formula, case, theory, remark, result
amorphous Ga2O3, "Ga atom (bonded to 5 O at 1.87 to 1.96 Å) (the lower in coupling of 2 such), defect-free, quenched sample 3", r²SCAN with semicore states, such values missed their lab check; a learned potential made the glass, ⁷¹Ga QCC (C_Q) -12.6 MHz
amorphous InGaZnO4, "Ga atom (bonded to 5 O at 1.90 to 2.01 Å), defect-free, quenched sample 4", HSE06 on r²SCAN geometries, "such values missed their lab check; a learned potential made the glass; the sign means little, as η is near 1", ⁷¹Ga QCC (C_Q) 9.5 MHz
In-Ga-O in the amorphous phase (In:Ga at. ratio 1:5), "Ga atom (bonded to 4 O; 3.65 Å from the defect) at interstitial H (charge +1; as a hydroxyl; nearest metals Ga at 2.4 Å, Ga at 2.6 Å, In at 2.7 Å, Ga at 2.9 Å and Ga at 3.6 Å)", DFT-r2SCAN, such values missed their lab check; a learned potential made the glass, ⁷¹Ga QCC (C_Q) 17.4 MHz; EFG asymmetry parameter η 0.72
amorphous indium gallium zinc oxide with an atomic ratio of In:Ga:Zn = 1:2:1, "Ga atom (bonded to 4 O; 3.91 Å from the defect) at an O vacancy holding one H (charge -1; as H on metal; the missing O was bonded to 1 In and 2 Ga; nearest metals In at 1.6 Å, Ga at 1.7 Å, Ga at 2.0 Å, Zn at 3.4 Å and In at 3.8 Å)", LAK on r²SCAN geometries, "such values missed their lab check; a learned potential made the glass; metals trap two of the electrons, and in HSE06 such forms are almost never as stable as charge +1", ⁷¹Ga QCC (C_Q) 16.5 MHz
In-Ga-O in the amorphous phase (In:Ga at. ratio 3:1), "Ga atom (bonded to 4 O; 2.04 Å from the defect) at an O vacancy (charge +2; the missing O was bonded to 1 In and 2 Ga; nearest metals Ga at 2.0 Å, Ga at 2.1 Å, In at 2.2 Å, Ga at 3.2 Å and In at 3.2 Å)", HSE06 on r²SCAN geometries, such values missed their lab check; a learned potential made the glass, ⁷¹Ga QCC (C_Q) 31.2 MHz
amorphous In-Ga-Zn oxide (In:Ga:Zn = 2:1:3), "Ga atom (bonded to 4 O at 1.82 to 1.85 Å), defect-free, quenched sample 1", DFT-r2SCAN, such values missed their lab check; a learned potential made the glass, ⁷¹Ga QCC (C_Q) 16.9 MHz; EFG asymmetry parameter η 0.46
amorphous indium gallium zinc oxide with an atomic ratio of In:Ga:Zn = 1:4:1, "Ga atom (bonded to 4 O; 3.97 Å from the defect) at interstitial H (charge -1; as a hydroxyl; nearest metals Ga at 2.4 Å, Ga at 2.5 Å, In at 2.6 Å, Ga at 2.7 Å and In at 2.9 Å)", HSE06 on r²SCAN geometries, "such values missed their lab check; a learned potential made the glass; metals trap two of the electrons, and in HSE06 such forms are almost never as stable as charge +1; includes a lasting rearrangement of the glass", ⁷¹Ga QCC (C_Q) 16.7 MHz
amorphous indium gallium zinc oxide with an atomic ratio of In:Ga:Zn = 2:1:1, "Ga atom (bonded to 5 O; 3.95 Å from the defect) at an O vacancy holding two H (charge +2; as one H on metal and a hydroxyl; the missing O was bonded to 3 In and 1 Zn; nearest metals Zn at 1.8 Å, In at 2.1 Å, In at 2.4 Å, In at 2.4 Å and Ga at 3.8 Å)", LAK on r²SCAN geometries, such values missed their lab check; a learned potential made the glass, ⁷¹Ga QCC (C_Q) 18.8 MHz